Formula & Symmetry & Theory & Net moment [μB/atom] \\
\hline
Hf6Ni16Ge7 & Fm-3m & DFT-r2SCAN & 0.00 \\